First-principles data

Co4PrB (P6/mmm, no. 191) by PBE (remark: 4f moments left out) → magnetic moment 0.59 μB per atom [experiment: saturation moment per atom = 0.85 μB (CeCo4B type, 4.2 K)]